Calculated properties

DFT-r2SCAN run on Li5ReO6 [C2/m], Pb-on-Li substitution (Pb_Li) (site 1 of 3), 1 in every 20 substituted (remark: doubtful) finished: mean distance from the doped site to its 6 nearest neighbours = 2.326 Å
DFT-r2SCAN run on KAg2AlF6 [R-3], Pb-on-Al substitution (Pb_Al), 1 in every 4 substituted finished: mean distance from the doped site to its 6 nearest neighbours = 2.420 Å